Simulation summary

## NbO₄Sm [C2/c]
PBE0 results
high-frequency relative permittivity: 4.18

## BrIn [Cmcm], lattice parameters and atomic positions from r2SCAN+rVV10
r2SCAN+rVV10 with independent particles and G0W0's gap results
high-frequency relative permittivity: 6.66
experimental value: electronic permittivity 6.5

## tetragonal O₂Zr, structure relaxed at the r²SCAN level
hybrid DFT (HSE06) results
remark: on the structure from r²SCAN
high-frequency relative permittivity: 4.74
experimental value: electronic permittivity 4.9 (tetragonal, average over directions)

## beta-Ga₂O₃, structure relaxed at the r²SCAN level
DFT-PBEsol results
remark: on the structure from r²SCAN
high-frequency relative permittivity: 4.16
experimental value: electronic permittivity 3.57 (β)